{"compound": "AgCuO2", "space_group": "I41/a", "method": "r²SCANh", "calculated smallest direct band-gap energy E_g,dir [eV]": 1.08, "D_calc [g cm⁻³]": 7.24, "signed distance to the hull of all other phases (positive above) [meV atom⁻¹]": 61}
{"compound": "CaOs3PtSb12", "space_group": "R-3", "method": "HSE06 hybrid DFT", "calculated smallest direct band-gap energy E_g,dir [eV]": 0.64}
{"compound": "Na3Li3BeO4", "space_group": "P63mc", "method": "r2SCAN meta-GGA", "calculated smallest direct band-gap energy E_g,dir [eV]": 4.56}
{"compound": "Li3PoF", "space_group": "Pm-3m", "method": "HSE06 hybrid DFT", "calculated smallest direct band-gap energy E_g,dir [eV]": 3.15, "D_calc [g cm⁻³]": 5.27, "signed distance to the hull of all other phases (positive above) [meV atom⁻¹]": 79}
{"compound": "SrCl2F4", "space_group": "Fddd", "method": "PBE0", "calculated smallest direct band-gap energy E_g,dir [eV]": 5.51, "calculated band gap with SOC [eV]": 5.38, "D_calc [g cm⁻³]": 3.12, "signed distance to the hull of all other phases (positive above) [meV atom⁻¹]": 97}
{"compound": "KPrCd2S4", "space_group": "P-3m1", "method": "HSE06 hybrid DFT", "remark": "4f levels left out", "calculated smallest direct band-gap energy E_g,dir [eV]": 2.79, "calculated band gap with SOC [eV]": 2.75}
{"compound": "HfGeBr4Cl2", "space_group": "P1", "method": "HSE06 hybrid DFT", "calculated smallest direct band-gap energy E_g,dir [eV]": 4.06}
{"compound": "Ca2(CN2)Cl2", "space_group": "C2/m", "method": "r²SCANh", "calculated smallest direct band-gap energy E_g,dir [eV]": 5.96, "D_calc [g cm⁻³]": 2.48}
{"compound": "InSbS4", "space_group": "I-4", "method": "HSE06 hybrid DFT", "calculated smallest direct band-gap energy E_g,dir [eV]": 2.78}
{"compound": "TlBa2NbO6", "space_group": "R-3", "method": "HSE06 hybrid DFT", "calculated smallest direct band-gap energy E_g,dir [eV]": 3.97, "D_calc [g cm⁻³]": 7.50, "signed distance to the hull of all other phases (positive above) [meV atom⁻¹]": -26}
{"compound": "HfZrBr8", "space_group": "C2", "method": "HSE06 hybrid DFT", "calculated smallest direct band-gap energy E_g,dir [eV]": 3.54, "calculated band gap with SOC [eV]": 3.26}
{"compound": "(ClF2)(BF4)", "space_group": "Amm2", "method": "HSE06 hybrid DFT", "calculated smallest direct band-gap energy E_g,dir [eV]": 5.33}
{"compound": "PbTi2O6", "space_group": "C2/m", "method": "HSE06 hybrid DFT", "calculated smallest direct band-gap energy E_g,dir [eV]": 2.58, "calculated band gap with SOC [eV]": 2.29}
{"compound": "LiInSi2N4", "space_group": "I-4", "method": "r2SCAN meta-GGA", "calculated smallest direct band-gap energy E_g,dir [eV]": 3.68}
{"compound": "BaHgTe2", "space_group": "I-42d", "method": "r²SCAN+rVV10", "calculated smallest direct band-gap energy E_g,dir [eV]": 0.59}
{"compound": "HfTiO4", "space_group": "P21/c", "method": "HSE06 hybrid DFT", "calculated smallest direct band-gap energy E_g,dir [eV]": 3.74, "calculated band gap with SOC [eV]": 3.74, "measured": "HfTiO4 (orthorhombic, Pbcn): optical gap = 3.42 eV (film, as deposited, indirect allowed transition, XPS Hf:Ti 0.48:0.52, optical absorption)"}